1. D019 Fe3Ga, all spins aligned parallel: mTASK net magnetization 1.95 Bohr magnetons per atom
2. Cr2TiTaN4 [Cm]: r2SCAN net magnetization 0.00 Bohr magnetons per atom
3. NiCo6Ge [P-6m2]: PBEsol net magnetization 1.14 Bohr magnetons per atom
4. PtCo3Ga4 [R3], FM ordering: PBEsol net magnetization 0.13 Bohr magnetons per atom
5. VRu4Ge3 [I4/mmm]: LDA net magnetization 0.10 Bohr magnetons per atom
6. NbTa2Fe3 [P4/mmm]: WC net magnetization 0.46 Bohr magnetons per atom
7. ordered FeS0.25Te0.75 [P4mm], (001) biaxial strain, ε = +4.5%: HSE06 net magnetization 1.06 Bohr magnetons per atom
8. Ba7FeBi2O2 [I4/mmm]: PBEsol (remark: doubtful) net magnetization 0.10 Bohr magnetons per atom